Calculated properties

LiNbO3-type FeScO3 by PBEsol, with faces that a learned potential relaxed and DFT didn't -> formation energy of a 5 nm nanoparticle from MLIP-relaxed slabs (no DFT relaxation) -2.282 eV atom⁻¹
Na4Li2PtAs4 (P4/mnc), face: (0 0 1) by r2SCAN+rVV10, with faces that a learned potential relaxed and DFT didn't -> formation energy of a 5 nm nanoparticle from MLIP-relaxed slabs (no DFT relaxation) -0.432 eV atom⁻¹
RbSbO3 (R-3) by r2SCAN+rVV10, with faces that a learned potential relaxed and DFT didn't -> formation energy of a 5 nm nanoparticle from MLIP-relaxed slabs (no DFT relaxation) -1.733 eV atom⁻¹
GeSi2P3 (P4/m, No. 83) by r2SCAN, with faces that a learned potential relaxed and DFT didn't -> formation energy of a 5 nm nanoparticle from MLIP-relaxed slabs (no DFT relaxation) 0.018 eV atom⁻¹
Cs3Ga13As10 (R-3, No. 148) by r2SCAN, with faces that a learned potential relaxed and DFT didn't -> formation energy of a 5 nm nanoparticle from MLIP-relaxed slabs (no DFT relaxation) -0.279 eV atom⁻¹
WB6O12 (R-3, No. 148) by r2SCAN, with faces that a learned potential relaxed and DFT didn't -> formation energy of a 5 nm nanoparticle from MLIP-relaxed slabs (no DFT relaxation) -2.390 eV atom⁻¹
MgIr2Ge (Fm-3m, No. 225) by r2SCAN, with faces that a learned potential relaxed and DFT didn't -> formation energy of a 5 nm nanoparticle from MLIP-relaxed slabs (no DFT relaxation) -0.181 eV atom⁻¹
Nb5Si3P (P63/mcm, No. 193), face: (0 0 1) by r2SCAN, with faces that a learned potential relaxed and DFT didn't -> formation energy of a 5 nm nanoparticle from MLIP-relaxed slabs (no DFT relaxation) -0.426 eV atom⁻¹
LaGaF (R-3m, No. 166) by r2SCAN+rVV10, with faces that a learned potential relaxed and DFT didn't -> formation energy of a 5 nm nanoparticle from MLIP-relaxed slabs (no DFT relaxation) -2.253 eV atom⁻¹
KIr4Zn2As2 (P4/mmm) by r2SCAN, with faces that a learned potential relaxed and DFT didn't -> formation energy of a 5 nm nanoparticle from MLIP-relaxed slabs (no DFT relaxation) -0.138 eV atom⁻¹
Li3CuF6 (R-3, No. 148) by r2SCAN+U, with faces that a learned potential relaxed and DFT didn't -> formation energy of a 5 nm nanoparticle from MLIP-relaxed slabs (no DFT relaxation) -2.533 eV atom⁻¹
NaP (P212121, No. 19) by r2SCAN, with faces that a learned potential relaxed and DFT didn't -> formation energy of a 5 nm nanoparticle from MLIP-relaxed slabs (no DFT relaxation) -0.434 eV atom⁻¹
LiRe2Al5 (P4/mmm, No. 123), face: (0 0 1) by r2SCAN, with faces that a learned potential relaxed and DFT didn't -> formation energy of a 5 nm nanoparticle from MLIP-relaxed slabs (no DFT relaxation) 0.017 eV atom⁻¹
Cu2MnAl Heusler alloy (Fm-3m, No. 225), face: (1 0 0) by PBEsol, with faces that a learned potential relaxed and DFT didn't -> formation energy of a 5 nm nanoparticle from MLIP-relaxed slabs (no DFT relaxation) 0.092 eV atom⁻¹
BiZrTe2 (P21/m) by r2SCAN+rVV10, with faces that a learned potential relaxed and DFT didn't -> formation energy of a 5 nm nanoparticle from MLIP-relaxed slabs (no DFT relaxation) -0.567 eV atom⁻¹
CuF3 (Fd-3m, No. 227) by r2SCAN, with faces that a learned potential relaxed and DFT didn't -> formation energy of a 5 nm nanoparticle from MLIP-relaxed slabs (no DFT relaxation) -1.565 eV atom⁻¹
Gd3Bi5O12 (I-43m) by r2SCAN, with faces that a learned potential relaxed and DFT didn't -> formation energy of a 5 nm nanoparticle from MLIP-relaxed slabs (no DFT relaxation) -2.112 eV atom⁻¹
TiHg2 (P63/mmc, No. 194), face: (0 0 1) by r2SCAN, with faces that a learned potential relaxed and DFT didn't -> formation energy of a 5 nm nanoparticle from MLIP-relaxed slabs (no DFT relaxation) 0.205 eV atom⁻¹
BaGdCo3B3F (P4/nmm, No. 129) by r2SCAN, with faces that a learned potential relaxed and DFT didn't -> formation energy of a 5 nm nanoparticle from MLIP-relaxed slabs (no DFT relaxation) -0.850 eV atom⁻¹
ZnFe2O4 (Fd-3m, No. 227) by PBEsol, with faces that a learned potential relaxed and DFT didn't -> formation energy of a 5 nm nanoparticle from MLIP-relaxed slabs (no DFT relaxation) -1.227 eV atom⁻¹
SrNiO3 (Pnma, No. 62) by r2SCAN+rVV10, with faces that a learned potential relaxed and DFT didn't -> formation energy of a 5 nm nanoparticle from MLIP-relaxed slabs (no DFT relaxation) -1.902 eV atom⁻¹
Fe5Zn3Sb (I4/m, No. 87) by r2SCAN, with faces that a learned potential relaxed and DFT didn't -> formation energy of a 5 nm nanoparticle from MLIP-relaxed slabs (no DFT relaxation) 0.243 eV atom⁻¹
IrZn (P-6m2, No. 187), face: (0 0 1) by PBEsol, with faces that a learned potential relaxed and DFT didn't -> formation energy of a 5 nm nanoparticle from MLIP-relaxed slabs (no DFT relaxation) 0.080 eV atom⁻¹
VPt4 (I4/m, No. 87) by PBEsol, with faces that a learned potential relaxed and DFT didn't -> formation energy of a 5 nm nanoparticle from MLIP-relaxed slabs (no DFT relaxation) -0.089 eV atom⁻¹